{"compound": "Hf(NEtMe)4 adsorbed on bare β-Si3N4(0001)", "system": "0.67 intact molecules per nm²", "method": "r²SCAN+rVV10", "remark": "partly dissociated, with a bond stretched by over 18%; the surface is metastable, as it has a lower form", "shortest Hf_ads–N_surf bond distance [Å]": 2.30, "shortest N_ads–Si_surf bond distance [Å]": 1.79, "largest Δr(Hf–N) upon adsorption [Å]": 0.457, "largest Δr(C–N) upon adsorption [Å]": 0.057, "largest Δr(C–H) upon adsorption [Å]": -0.020}
{"compound": "Hf(MeCp)2(NH) adsorbed on Hf/N-terminated HfN(100)", "method": "rev-vdW-DF2", "remark": "an adsorbate's ring lies on the surface, and has nearly left its metal", "smallest bond length between Hf of the adsorbate and N of the surface [Å]": 2.22, "shortest Hf(adsorbate)–Hf(surface) bond length [Å]": 3.05, "smallest bond length between C of the adsorbate and Hf of the surface [Å]": 2.39, "smallest bond length between N of the adsorbate and Hf of the surface [Å]": 2.10, "longest intra-adsorbate C-C bond length [Å]": 1.50, "max. Hf-C bond length (adsorbate) [Å]": 2.52}